Computed values

We ran HSE06 hybrid DFT on trigonal IrGe₄ (space group P3₁21, No. 152) (uniaxially strained by +1% along [11-20]) and found that its calculated band gap is 0.00 eV.